Calculated properties

Compound	System	Theory	Result
orthorhombic antipolar Hf0.5Zr0.5O2 (space group No. 61, Pbca) containing gallium on 6.25% of its cation sites and charge-balancing oxygen vacancies on 1.56% of its O sites	ε_xx = ε_yy = -1% referred to the polar phase's (111) plane, this phase's own lowest-energy orientation, one SQS realization, Hf15Zr15Ga2O63	r²SCAN+rVV10	effective coordination number of Ga 5.4; mean bond length of Ga 2.006 Å; effective coordination number of Hf 6.8; mean bond length of Hf 2.126 Å; effective coordination number of Zr 6.7; mean bond length of Zr 2.135 Å
zb-GaN:B with B on 12.5% of cation sites	0 GPa, Ga42B6N48 quasirandom supercell, single configuration	r²SCAN+rVV10	effective coordination number of Ga 4.0; mean bond length of Ga 1.936 Å; effective coordination number of B 3.9; mean bond length of B 1.644 Å; effective coordination number of N 3.6; mean bond length of N 1.863 Å
wurtzite-structure GaN with 33.3% of its cation sites occupied by Sc	(0001) epitaxial film, +1% biaxial strain, alloy modeled by one Ga32Sc16N48 SQS	r²SCAN+rVV10	effective coordination number of Ga 4.0; mean bond length of Ga 1.967 Å; effective coordination number of Sc 4.0; mean bond length of Sc 2.086 Å; effective coordination number of N 3.9; mean bond length of N 1.998 Å
magnesium and hafnium co-doped GaN, rocksalt phase, at 16.7% and 16.7% of the cation sites, respectively	0 GPa, Ga32Mg8Hf8N48 quasirandom supercell, single configuration	r²SCAN+rVV10	effective coordination number of Ga 5.8; mean bond length of Ga 2.125 Å; effective coordination number of Hf 5.9; mean bond length of Hf 2.171 Å; effective coordination number of Mg 5.9; mean bond length of Mg 2.191 Å
GaN in the NaCl (B1) structure containing 8.33% lutetium on the metal sites	0 GPa, Ga44Lu4N48 quasirandom supercell, single configuration	r²SCAN+rVV10	effective coordination number of Ga 5.9; mean bond length of Ga 2.115 Å; effective coordination number of Lu 6.0; mean bond length of Lu 2.253 Å; effective coordination number of N 5.9; mean bond length of N 2.124 Å
zb-Al0.67Sc0.33N:Ga with Ga on 33.3% of cation sites	0 GPa, Sc16Al16Ga16N48 quasirandom supercell, single configuration	r²SCAN+rVV10	effective coordination number of Ga 4.0; mean bond length of Ga 1.963 Å; effective coordination number of Sc 4.0; mean bond length of Sc 2.073 Å; effective coordination number of Al 4.0; mean bond length of Al 1.909 Å
wurtzite-structure GaN with 33.3% of its cation sites occupied by Y	(0001) epitaxial film, +3% biaxial strain, alloy modeled by one Ga32Y16N48 SQS	r²SCAN+rVV10	effective coordination number of Ga 3.9; mean bond length of Ga 1.995 Å; effective coordination number of Y 4.2; mean bond length of Y 2.266 Å; effective coordination number of N 3.6; mean bond length of N 2.047 Å
wurtzite GaN with Zn on 18.8% of the cation sites and compensating vacancies on 6.25% of the N sites	stress-free, one quasi-random Ga39Zn9N45 cell	r²SCAN+rVV10	effective coordination number of Ga 3.9; mean bond length of Ga 1.937 Å; effective coordination number of Zn 3.2; mean bond length of Zn 1.965 Å; effective coordination number of N 4.0; mean bond length of N 1.941 Å